| compound | space group | system | theory | surface energy γ [J/m^2] |
|---|---|---|---|---|
| lithium ruthenate (Li₂RuO₃) | C2/m | (101̄) face | r²SCAN | 1.0 |
| scandium disilicide (ScSi₂) | I4₁/amd | (112) face | r²SCAN | 0.9 |
| Ti₂AgBe₂ (301) surface | P4/mbm | - | r²SCAN | 2.4 |
| VMoB₂ (013) surface | Amm2 | - | r²SCAN+rVV10 | 3.7 |
| Ti₂Si (332) surface | I4/mcm | - | r²SCAN | 2.4 |
| TiBe₄ (213) surface | I4/mmm | - | r²SCAN | 2.4 |
| Zr₂V₂C₃ (311̄) surface | C2/m | - | r²SCAN | 2.0 |
| ZrCuSiAs (001) surface | P4/nmm | - | r²SCAN | 1.5 |
| Ba3MoN3 | P63/m | (10-10) surface | r²SCAN | 0.6 |
| YHf3N4 | R-3m | (01-15) surface | r²SCAN | 1.9 |
| ZnBe₂Se₃ (331̄) surface | Cc | - | r²SCAN | 0.5 |
| ReGe2 | C2/m | (20-1) surface | r²SCAN | 1.3 |
| CaPdBi (210) surface | Pnma | - | r²SCAN+rVV10 | 0.9 |
| Ti₃Si (111) surface | P4₂/n | - | r²SCAN | 2.1 |
| SmCuS₂ (102) surface | P2₁/c | - | r²SCAN | 0.5 |
| PdBi (101̄0) surface | P6₃/mmc | - | r²SCAN | 0.7 |